Computed values

crystal	symmetry	system	theory	remark	result
ordered In$_{0.5}$Ga$_{0.5}$S	P2$_{1}$/m	(010) facet, film 5.5 angstroms in thickness	HISS	-	electron affinity (EA) 3.18 eV
yttrium scandium oxide (YScO$_{4}$)	Cm	point defect Dy$_{Y}$, 1/4 substitution	DD-r²SCANH	doubtful: the k-points may have missed a band edge, or a crossing of bands	calculated largest spacing between adjacent energy levels near the Fermi level 6.588 eV; calculated HOMO-LUMO energy gap ΔE$_{HL}$ 6.588 eV
SrCaIn2Al2Se8	P422	-	PET-MAD-S 1.6+D3(BJ) (machine-learned potential)	-	C$_{44}$ 17.14 GPa; highest zone-center phonon frequency of the computed cell 392.5 cm⁻¹; VRH Poisson's ratio 0.262; speed of sound (longitudinal, polycrystalline) 3.702 km s⁻¹; v$_{t}$ (polycrystal) 2.102 km s⁻¹; Debye temperature from elastic wave velocities 230.9 K
gold indium antimonide (Au$_{7}$In$_{6}$Sb$_{2}$)	P-3m1	(10-10) facet, film 7.9 angstroms in thickness	r²SCAN+SOC	doubtful: it includes the strain energy of another functional's geometry	surface formation energy 0.50 J/m²
Rh2Sn	Pnma	(001) surface, 12.0 Å film	HSE06	doubtful: it includes the strain energy of another functional's geometry	surface formation energy 1.74 J/m²
As$_{2}$La$_{4}$PSb	Cmmm	-	PBEsol	-	heat of formation -1.46 eV per atom
zirconium selenide (Zr$_{3}$Se$_{2}$)	I4/mmm	(100) facet, film 7.3 angstroms in thickness	PBEsol	-	surface formation energy 1.69 J/m²
B$_{2}$CS$_{3}$Zr$_{6}$	C2/m	(100) facet, film 7.5 angstroms in thickness	r²SCAN+SOC	doubtful: it includes the strain energy of another functional's geometry	surface formation energy 1.27 J/m²
intermetallic TiBi$_{2}$	Fddd	(100) facet, film 4.3 angstroms in thickness	r²SCAN+SOC	doubtful	DOS within ~0.2 eV of E$_{F}$ 0.730 states/eV per atom
BaPd2Al	R-3m	Ga substituting for Al, 1 in 8	PET-OMat-S (machine-learned potential)	-	substitution energy E$_{sub}$ 0.10 eV
Pt2S3Se	C2/m	sheet, 2 layers	SevenNet-0+D3(BJ) (machine-learned potential)	-	cleavage energy 0.63 J/m²
intermetallic Fe$_{3}$Co$_{2}$Pt$_{3}$Ni$_{4}$	Pm	-	PBEsol	-	DOS within ~0.4 eV of E$_{F}$ 0.859 states/eV per atom; spin polarization around the Fermi energy -43.65 %; largest local magnetic moment (spin contribution) 2.916 μ_B